{"compound": "WTe3O12", "space_group": "#2", "method": "r²SCAN+rVV10", "lattice thermal conductivity along a at 300 K by the Boltzmann equation in r2SCAN [W/(m K)]": 33.55, "lattice thermal conductivity along b at 300 K by the Boltzmann equation in r2SCAN [W/(m K)]": 39.56, "lattice thermal conductivity along c at 300 K by the Boltzmann equation in r2SCAN [W/(m K)]": 33.36, "free path beyond which half of the heat is carried at 300 K by the Boltzmann equation in r2SCAN [nm]": 66.6, "mean lattice thermal conductivity with one isotope of each element at 300 K by the Boltzmann equation in r2SCAN [W/(m K)]": 36.03, "share of the heat-carrying phonons' scattering that is by four-phonon collisions at 300 K by the Boltzmann equation in r2SCAN [%]": 3.0}
{"compound": "AlSb", "space_group": "#216", "method": "r²SCAN", "lattice thermal conductivity along a at 300 K by the Boltzmann equation in r2SCAN [W/(m K)]": 61.50, "lattice thermal conductivity along b at 300 K by the Boltzmann equation in r2SCAN [W/(m K)]": 61.50, "lattice thermal conductivity along c at 300 K by the Boltzmann equation in r2SCAN [W/(m K)]": 61.50, "free path beyond which half of the heat is carried at 300 K by the Boltzmann equation in r2SCAN [nm]": 343.2, "mean lattice thermal conductivity with one isotope of each element at 300 K by the Boltzmann equation in r2SCAN [W/(m K)]": 65.04, "share of the heat-carrying phonons' scattering that is by four-phonon collisions at 300 K by the Boltzmann equation in r2SCAN [%]": 23.7, "lab value": "thermal conductivity = 0.56 W/(cm K) (zincblende, polycrystal, 300 K, large grain), thermal conductivity = 60 W/(m K) (sphalerite, 300 K)"}